Simulation summary

According to transition-state theory with Eckart tunneling on ωB97M-V//ωB97X-D3(BJ), the Zn(CH3CH)(C2H5) + CH4 abstraction channel of the gas-phase Zn(C2H5)2 + CH3 reaction has a log10 of the reaction probability per collision (100 °C, high-pressure limit) of -8.9, a log10 of the reaction probability per collision (200 °C, high-pressure limit) of -7.9, a log10 of the reaction probability per collision (300 °C, high-pressure limit) of -7.2 and a log10 of the reaction probability per collision (400 °C, high-pressure limit) of -6.7.
According to transition-state theory with Eckart tunneling on ωB97M-V//ωB97X-D3(BJ), the gas-phase silylation Pt(CH3)3Cp + Si2H6 → Pt(SiH3)(CH3)2Cp + SiH3CH3 (remark: not checked against measurements; part of the path wasn't followed, so the barrier may be higher) has a log10 of the reaction probability per collision (100 °C, high-pressure limit) of -26.8, a log10 of the reaction probability per collision (200 °C, high-pressure limit) of -22.6, a log10 of the reaction probability per collision (300 °C, high-pressure limit) of -19.8 and a log10 of the reaction probability per collision (400 °C, high-pressure limit) of -17.8.
According to transition-state theory on rev-vdW-DF2//r²SCAN+rVV10, the reaction SiH(NMe2)3 → Si(NMe2)3* + H* (SiH(NMe2)3 = tris(dimethylamino)silane) on clean ruthenium (0001) surface (10 Pa gas pressure, 1.01 nm² cell) (remark: this method missed its lab check on sticking probabilities; an upper limit; no saddle was found) has a log10 of the reaction probability per collision (250 °C) of 0.0.
At the transition-state theory on optB88-vdW//r²SCAN+rVV10 level, the reaction Mo(C6H6)2 → C12H11Mo* + H* (by C-H scission) at a full inhibitor layer of bis(dimethylamino)dimethylsilane (bound by SiMe2(NMe2)2 → SiC6H17N2* + ½ H2; 2.0 per nm²) on bare Mo(110) (1.54 nm² cell, gas at 10 Pa) (remark: not checked against measurements; a structure isn't fully relaxed; an unconfirmed saddle; the inhibitors move aside, over an unknown barrier; with estimated vibrations) shows a log10 of the reaction probability per collision (250 °C) of -14.7.
At the transition-state theory with Eckart tunneling on ωB97M-V//ωB97X-D3(BJ) level, the gas-phase reaction CH3CH2SH + cyclo[NHSiH2NHSiH2] → CH3CH2SSiH2NHSiH2NH2 (second reactant: a molecular model of a silazane ring of two Si; surface modeled: silicon nitride) (remark: not checked against measurements; a structure keeps a stray imaginary mode) shows a log10 of the reaction probability per collision (100 °C, high-pressure limit) of -18.7, a log10 of the reaction probability per collision (200 °C, high-pressure limit) of -16.2, a log10 of the reaction probability per collision (300 °C, high-pressure limit) of -14.5 and a log10 of the reaction probability per collision (400 °C, high-pressure limit) of -13.2.
At the transition-state theory on r²SCAN+rVV10 level, the reaction O-H* + Hf(NEtMe)4 → O-Hf(NEtMe)3* + HNEtMe (Hf(NEtMe)4 = tetrakis(ethylmethylamido)hafnium) on OH-terminated a-MoO3 (4.1 OH/nm²) as a model for molybdenum native oxide (10 Pa gas pressure, 1.46 nm² cell) (remark: this method missed its lab check on sticking probabilities; an upper limit; no saddle was found; one patch of a glass that a learned potential made) shows a log10 of the reaction probability per collision (250 °C) of 0.0.
At the transition-state theory on r²SCAN+rVV10 level, the reaction Ru(dmbd)(CO)3 → Ru(dmbd)(CO)2* + CO* (Ru(dmbd)(CO)3 = tricarbonyl(2,3-dimethylbutadiene)ruthenium) at a full inhibitor layer of acetic acid (bound by AcOH → C2H3O2* + ½ H2; 5.6 per nm²) on TiN(100) (clean surface) (10 Pa gas pressure, 1.78 nm² cell) (remark: not checked against measurements; from a constrained structure, not a true saddle; with estimated vibrations) shows a log10 of the reaction probability per collision (250 °C) of -34.6.
According to transition-state theory with Eckart tunneling on ωB97M-V//ωB97X-D3(BJ), the gas-phase oxygen transfer PtCl2(CO) + N2O → PtOCl2(CO) + N2 (remark: this method missed its lab check on rates; needs a change of spin, so may be far slower; strong spin-orbit coupling is left out) has a log10 of the reaction probability per collision (100 °C, singlet path, high-pressure limit) of -18.6, a log10 of the reaction probability per collision (200 °C, singlet path, high-pressure limit) of -15.4, a log10 of the reaction probability per collision (300 °C, singlet path, high-pressure limit) of -13.3 and a log10 of the reaction probability per collision (400 °C, singlet path, high-pressure limit) of -11.8.
At the transition-state theory on optB88-vdW//r²SCAN+rVV10 level, the reaction [C4H12NSi]* + Mo(C6H6)2 → [C4H12NSi]Mo(C6H6)* + C6H6 at a full inhibitor layer of bis(dimethylamino)dimethylsilane (bound by SiMe2(NMe2)2 + H* → SiC4H12N* + C2H7N; 1.8 per nm²) on a-Al2O3 with an OH site density of 7.2 sites/nm² (10 Pa gas pressure, 1.11 nm² cell) (remark: not checked against measurements; a structure isn't fully relaxed; from a constrained structure, not a true saddle; one patch of a glass that a learned potential made; the slab has a lower form; the true top may be higher; with estimated vibrations) shows a log10 of the reaction probability per collision (250 °C) of -17.9.
According to transition-state theory with Eckart tunneling on ωB97M-V//ωB97X-D3(BJ), the protonolysis reaction SiHCl3(g) + (CH3)2NNH2(g) → SiHCl2NHN(CH3)2(g) + HCl(g) (remark: this method missed its lab check on rates) has a log10 of the reaction probability per collision (100 °C, high-pressure limit) of -12.7, a log10 of the reaction probability per collision (200 °C, high-pressure limit) of -11.4, a log10 of the reaction probability per collision (300 °C, high-pressure limit) of -10.4 and a log10 of the reaction probability per collision (400 °C, high-pressure limit) of -9.8.
At the transition-state theory with Eckart tunneling on ωB97M-V//ωB97X-D3(BJ) level, the gas-phase abstraction Co(acac)2 + H → Co(CH3C(O)CHC(CH2)O)(acac) + H2 (acac: acetylacetonate) (remark: not checked against measurements) shows a log10 of the reaction probability per collision (100 °C, high-pressure limit) of -5.7, a log10 of the reaction probability per collision (200 °C, high-pressure limit) of -5.0, a log10 of the reaction probability per collision (300 °C, high-pressure limit) of -4.4 and a log10 of the reaction probability per collision (400 °C, high-pressure limit) of -4.0.
At the transition-state theory with Eckart tunneling on ωB97M-V//ωB97X-D3(BJ) level, the gas-phase reaction Si(CH3)3(OCH3) + Si(CH3)(OSiH3)3 → Si(CH3)4 + Si(OCH3)(OSiH3)3 (second reactant: a molecular model of a methyl; surface modeled: a low-k organosilicate) (remark: not checked against measurements) shows a log10 of the reaction probability per collision (100 °C, high-pressure limit) of -40.6, a log10 of the reaction probability per collision (200 °C, high-pressure limit) of -33.9, a log10 of the reaction probability per collision (300 °C, high-pressure limit) of -29.5 and a log10 of the reaction probability per collision (400 °C, high-pressure limit) of -26.3.